Computed values

Crystal & System & Method & Remark & Result \\
\hline
organosilicate glass (SiCOH) with CH3/Si = 1/3 (Si$_{30}$C$_{10}$O$_{55}$H$_{30}$ model) & reaction Si-O + HBr → Si-Br + H-O of one molecule with one Si-O bond, at one 1.62 Å bond picked as typical, with the attacked Si bonded to 4 O, and the leaving O to 2 Si at an angle of 137° to the bond, with the molecule beside it, before it reacts & r2SCAN+rVV10 & the glass is a bond-switching model & distance from the attacked Si to the leaving O 1.62 Å; distance from the attacked Si to the molecule's Br 3.77 Å; distance from the molecule's Br to the transferred H 1.44 Å; distance from the leaving O to the transferred H 2.55 Å \\
amorphous SiO$_2$ (low density) & reaction Si-O + NH3 → Si-NH2 + H-O of one molecule with one Si-O bond, at one 1.63 Å bond picked as typical, with the attacked Si bonded to 4 O, and the leaving O to 2 Si at an angle of 127° to the bond, with the molecule beside it, before it reacts & r2SCAN+rVV10 & the glass is a bond-switching model; other bonds change too & distance from the attacked Si to the leaving O 1.64 Å; distance from the attacked Si to the molecule's N 3.64 Å; distance from the molecule's N to the transferred H 1.02 Å; distance from the leaving O to the transferred H 2.35 Å \\